Computed values

Within r²SCAN+rVV10, Ga22.2Mg10.7Zn6.4Ge3.4O57.3 glass (remark: a learned potential made the glass) is found to have a dens. of 4.759 g/cm^3, a Young's modulus of elasticity of 112 GPa, an average coordination number of the cations of 4.59, a mean bond length ⟨d⟩ of 1.936 Å and an energy of formation from the elements of -2.13 eV/atom.

Within r²SCAN+rVV10, amorphous Si66Al23B11 oxide (remark: a learned potential made the glass) is found to have a dens. of 2.299 g/cm^3, a Young's modulus of elasticity of 70.2 GPa, an average coordination number of the cations of 3.92, a mean bond length ⟨d⟩ of 1.629 Å and an energy of formation from the elements of -2.95 eV/atom.

Zn20.2Mg8.9W8.1Ge3.2O59.7 glass was studied in r²SCAN with HSE06's shift (remark: a learned potential made the glass), where its calculated Tauc gap equals 3.78 eV and its n at 633 nm equals 1.906.

amorphous C95H5 at 3.050 g/cm³ was studied in r²SCAN+rVV10 (remark: a learned potential made the glass), where its Young's modulus of elasticity equals 694 GPa, its mean coordination number equals 3.72, its mean bond length ⟨d⟩ equals 1.520 Å, its energy of formation from the elements equals 0.560 eV/atom and its pressure equals 9.1 GPa.

Within DFT-r2SCAN, Si–Y–Al–O–N glass (19.6 at.% Si, 12 at.% Y, 8.4 at.% Al, 40.8 at.% O and 19.2 at.% N) (remark: a learned potential made the glass) is found to have a static relative permittivity εr of 10.7.

Within r²SCAN+rVV10, Si–Al–B–O–N glass (24.8 at.% Si, 8.6 at.% Al, 4.1 at.% B, 50 at.% O and 12.5 at.% N) (remark: a learned potential made the glass) is found to have a dens. of 2.554 g/cm^3, a Young's modulus of elasticity of 104 GPa, an average coordination number of the cations of 3.94, a mean bond length ⟨d⟩ of 1.673 Å and an energy of formation from the elements of -2.50 eV/atom.

Within DFT-r2SCAN, Al–Si–Y–O–N glass (20.1 at.% Al, 11.2 at.% Si, 8.8 at.% Y, 47.9 at.% O and 12 at.% N) (remark: a learned potential made the glass) is found to have a static relative permittivity εr of 9.99.

Within DFT-r2SCAN, amorphous Zr83La17 oxide (remark: a learned potential made the glass) is found to have a static relative permittivity εr of 25.0.

Within a learned potential, Al18.6Ta15.3O66.1 glass is found to have a dens. of 5.327 g/cm^3, a number of atoms per unit volume of 74.26 atoms/nm³ and an average coordination number of the cations of 4.922.

Within r²SCAN with HSE06's shift, La18.2Ti15.3Zr2.9O63.6 glass (remark: a learned potential made the glass) is found to have a calculated Tauc gap of 4.58 eV and a n at 633 nm of 2.151.

GeSiTeSe glass (atomic ratio Ge:Si:Te:Se = 40:20:13:27) was studied in r²SCAN with HSE06's shift (remark: a learned potential made the glass), where its n at 1550 nm equals 3.913.

Within DFT-r2SCAN, amorphous Si57B19Al12Zr12 oxide (remark: a learned potential made the glass) is found to have a static relative permittivity εr of 5.17.

SiAsTeSe glass (atomic ratio Si:As:Te:Se = 31:19:13:37) was studied in r²SCAN with HSE06's shift (remark: a learned potential made the glass; this method failed a lab check: Tauc gap, between like materials), where its calculated Tauc gap equals 1.73 eV.

Within r²SCAN with HSE06's shift, In16.9Ge10.2W6.8O66.1 glass (remark: a learned potential made the glass) is found to have a calculated Tauc gap of 3.83 eV and a n at 633 nm of 1.997.

amorphous Ge18Se82 was studied in r²SCAN+rVV10 (remark: a learned potential made the glass), where its dens. equals 4.201 g/cm^3, its Young's modulus of elasticity equals 13.5 GPa, its mean coordination number equals 2.36, its mean bond length ⟨d⟩ equals 2.373 Å and its energy of formation from the elements equals -0.0747 eV/atom.

SbSeS glass (atomic ratio Sb:Se:S = 50:27:23) was studied in r²SCAN with HSE06's shift (remark: a learned potential made the glass; this method failed a lab check: Tauc gap, between like materials), where its calculated Tauc gap equals 0.991 eV.